{"compound": "neutral Nb atom interacting with a neutral Ru atom in vacuum", "system": "stationary Ru atom bombarded by Nb at the stated lab energy, classical treatment, repulsive wall only, lowest state found", "method": "scalar-relativistic r2SCAN", "remark": "not checked against measurements", "nuclear stopping cross section at 192 eV [eV Å²]": 416, "nuclear stopping cross section at 576 eV [eV Å²]": 851, "nuclear stopping cross section at 1919 eV [eV Å²]": 1680, "nuclear stopping cross section at 5758 eV [eV Å²]": 2670}
{"compound": "an isolated pair of neutral P and Ir atoms", "system": "lowest electronic state found, classical scattering by the repulsive part of the potential, Ir striking P at rest, by laboratory energy", "method": "scalar-relativistic r2SCAN", "remark": "not checked against measurements", "nuclear stopping cross section at 721 eV [eV Å²]": 672, "nuclear stopping cross section at 2162 eV [eV Å²]": 1290, "nuclear stopping cross section at 7206 eV [eV Å²]": 2300, "nuclear stopping cross section at 21617 eV [eV Å²]": 3520}
{"compound": "neutral Cd atom interacting with a neutral Xe atom in vacuum", "system": "stationary Cd atom bombarded by Xe at the stated lab energy, classical treatment, repulsive wall only, lowest state found", "method": "scalar-relativistic r2SCAN", "remark": "not checked against measurements", "nuclear stopping cross section at 217 eV [eV Å²]": 613, "nuclear stopping cross section at 650 eV [eV Å²]": 1180, "nuclear stopping cross section at 2168 eV [eV Å²]": 2240, "nuclear stopping cross section at 6504 eV [eV Å²]": 3610}
{"compound": "neutral Mn atom interacting with a neutral Cs atom in vacuum", "system": "stationary Cs atom bombarded by Mn at the stated lab energy, classical treatment, repulsive wall only, lowest state found", "method": "scalar-relativistic r2SCAN", "remark": "not checked against measurements", "nuclear stopping cross section at 141 eV [eV Å²]": 264, "nuclear stopping cross section at 424 eV [eV Å²]": 491, "nuclear stopping cross section at 1413 eV [eV Å²]": 881, "nuclear stopping cross section at 4240 eV [eV Å²]": 1390}
{"compound": "neutral Ar atom interacting with a neutral Kr atom in vacuum", "system": "stationary Kr atom bombarded by Ar at the stated lab energy, classical treatment, repulsive wall only, lowest state found", "method": "scalar-relativistic r2SCAN", "remark": "this method missed its lab check on noble gases' repulsion below 80 eV", "nuclear stopping cross section at 148 eV [eV Å²]": 287, "nuclear stopping cross section at 443 eV [eV Å²]": 483, "nuclear stopping cross section at 1477 eV [eV Å²]": 757, "nuclear stopping cross section at 4430 eV [eV Å²]": 1090}
{"compound": "neutral P atom interacting with a neutral Rb atom in vacuum", "system": "stationary P atom bombarded by Rb at the stated lab energy, classical treatment, repulsive wall only, lowest state found", "method": "scalar-relativistic r2SCAN", "remark": "not checked against measurements", "nuclear stopping cross section at 376 eV [eV Å²]": 588, "nuclear stopping cross section at 1128 eV [eV Å²]": 1020, "nuclear stopping cross section at 3759 eV [eV Å²]": 1600, "nuclear stopping cross section at 11278 eV [eV Å²]": 2260}
{"compound": "neutral B atom interacting with a neutral Xe atom in vacuum", "system": "stationary Xe atom bombarded by B at the stated lab energy, classical treatment, repulsive wall only, lowest state found", "method": "scalar-relativistic r2SCAN", "remark": "not checked against measurements", "nuclear stopping cross section at 108 eV [eV Å²]": 47.1, "nuclear stopping cross section at 325 eV [eV Å²]": 74.8, "nuclear stopping cross section at 1082 eV [eV Å²]": 112, "nuclear stopping cross section at 3247 eV [eV Å²]": 140}
{"compound": "an isolated pair of neutral Fe and Pt atoms", "system": "lowest electronic state found, classical scattering by the repulsive part of the potential, Fe striking Pt at rest, by laboratory energy", "method": "scalar-relativistic r2SCAN", "remark": "not checked against measurements", "nuclear stopping cross section at 129 eV [eV Å²]": 184, "nuclear stopping cross section at 386 eV [eV Å²]": 362, "nuclear stopping cross section at 1286 eV [eV Å²]": 703, "nuclear stopping cross section at 3859 eV [eV Å²]": 1180}
{"compound": "neutral Ti atom interacting with a neutral Mo atom in vacuum", "system": "stationary Mo atom bombarded by Ti at the stated lab energy, classical treatment, repulsive wall only, lowest state found", "method": "scalar-relativistic r2SCAN", "remark": "not checked against measurements", "nuclear stopping cross section at 150 eV [eV Å²]": 241, "nuclear stopping cross section at 450 eV [eV Å²]": 471, "nuclear stopping cross section at 1499 eV [eV Å²]": 883, "nuclear stopping cross section at 4497 eV [eV Å²]": 1330}
{"compound": "neutral Ag atom interacting with a neutral Sn atom in vacuum", "system": "stationary Sn atom bombarded by Ag at the stated lab energy, classical treatment, repulsive wall only, lowest state found", "method": "scalar-relativistic r2SCAN", "remark": "not checked against measurements", "nuclear stopping cross section at 191 eV [eV Å²]": 511, "nuclear stopping cross section at 573 eV [eV Å²]": 1000, "nuclear stopping cross section at 1909 eV [eV Å²]": 1870, "nuclear stopping cross section at 5726 eV [eV Å²]": 3070}
{"compound": "an isolated pair of neutral Mg and Tc atoms", "system": "lowest electronic state found, classical scattering by the repulsive part of the potential, Tc striking Mg at rest, by laboratory energy", "method": "scalar-relativistic r2SCAN", "remark": "not checked against measurements", "nuclear stopping cross section at 503 eV [eV Å²]": 578, "nuclear stopping cross section at 1508 eV [eV Å²]": 1000, "nuclear stopping cross section at 5028 eV [eV Å²]": 1620, "nuclear stopping cross section at 15085 eV [eV Å²]": 2310}
{"compound": "neutral Rb atom interacting with a neutral Os atom in vacuum", "system": "stationary Rb atom bombarded by Os at the stated lab energy, classical treatment, repulsive wall only, lowest state found", "method": "scalar-relativistic r2SCAN", "remark": "not checked against measurements", "nuclear stopping cross section at 323 eV [eV Å²]": 687, "nuclear stopping cross section at 968 eV [eV Å²]": 1350, "nuclear stopping cross section at 3226 eV [eV Å²]": 2570, "nuclear stopping cross section at 9677 eV [eV Å²]": 4250}
{"compound": "neutral N atom interacting with a neutral Re atom in vacuum", "system": "stationary N atom bombarded by Re at the stated lab energy, classical treatment, repulsive wall only, lowest state found", "method": "scalar-relativistic r2SCAN", "remark": "not checked against measurements", "nuclear stopping cross section at 1429 eV [eV Å²]": 489, "nuclear stopping cross section at 4288 eV [eV Å²]": 927, "nuclear stopping cross section at 14294 eV [eV Å²]": 1600, "nuclear stopping cross section at 42882 eV [eV Å²]": 2300}
{"compound": "neutral Sn atom interacting with a neutral Ta atom in vacuum", "system": "stationary Ta atom bombarded by Sn at the stated lab energy, classical treatment, repulsive wall only, lowest state found", "method": "scalar-relativistic r2SCAN", "remark": "not checked against measurements", "nuclear stopping cross section at 166 eV [eV Å²]": 438, "nuclear stopping cross section at 497 eV [eV Å²]": 848, "nuclear stopping cross section at 1656 eV [eV Å²]": 1620, "nuclear stopping cross section at 4968 eV [eV Å²]": 2740}
{"compound": "neutral Zr atom interacting with a neutral Xe atom in vacuum", "system": "stationary Xe atom bombarded by Zr at the stated lab energy, classical treatment, repulsive wall only, lowest state found", "method": "scalar-relativistic r2SCAN", "remark": "not checked against measurements", "nuclear stopping cross section at 169 eV [eV Å²]": 490, "nuclear stopping cross section at 508 eV [eV Å²]": 894, "nuclear stopping cross section at 1695 eV [eV Å²]": 1580, "nuclear stopping cross section at 5084 eV [eV Å²]": 2540}
{"compound": "neutral Se atom interacting with a neutral Rb atom in vacuum", "system": "stationary Se atom bombarded by Rb at the stated lab energy, classical treatment, repulsive wall only, lowest state found", "method": "scalar-relativistic r2SCAN", "remark": "not checked against measurements", "nuclear stopping cross section at 208 eV [eV Å²]": 486, "nuclear stopping cross section at 625 eV [eV Å²]": 874, "nuclear stopping cross section at 2082 eV [eV Å²]": 1530, "nuclear stopping cross section at 6247 eV [eV Å²]": 2410}